Within PET-MAD-S 1.6 (machine-learned potential), Y2Au2Zn3 (C2/m) is found to have an E_form of -0.65 eV/atom.
Within PET-OMat-S (machine-learned potential), monoclinic Pb3SnSSe3 (Cm, no. 8) is found to have an E_form of -0.53 eV/atom.
Within PBEsol, tetragonal Fr2SnI4 (I4/mmm, no. 139) is found to have an E_form of -1.25 eV/atom.
Hg2SSe (I-42d) was studied in WC (remark: doubtful: it includes the strain energy of another functional's geometry), where its E_form equals -0.21 eV/atom.
cubic Rb2MnHgCl6 (Fm-3m, no. 225) was studied in HSE06 (remark: not the ground state), where its E_form equals -1.54 eV/atom.
rhombohedral Ag4Cu3Al (R3m, no. 160) was studied in SevenNet-0 (machine-learned potential), where its E_form equals 0.05 eV/atom.
monoclinic Zn3Ta2O8 (C2/c, no. 15) was studied in WC (remark: doubtful: it includes the strain energy of another functional's geometry), where its E_form equals -2.41 eV/atom.
Within PBEsol, Cd2HgSSe2 (P3m1) is found to have an E_form of -0.46 eV/atom.